Computed values

rhombohedral Cd5Mn(OH)2Cl10 [R-3m] was studied in HSE06+D3, where its net magnetic moment μ equals 0.25 Bohr magnetons per atom.